crystal	symmetry	functional	result
CaY$_3$	#187	r2SCAN meta-GGA	mean density of states in a window of roughly ±0.2 eV centred on E$_F$ 1.697 states/eV per atom; average electron speed at the Fermi level 1.346 10⁵ m/s
TiSTe	#166	r²SCAN+rVV10	mean density of states in a window of roughly ±0.2 eV centred on E$_F$ 0.368 states/eV per atom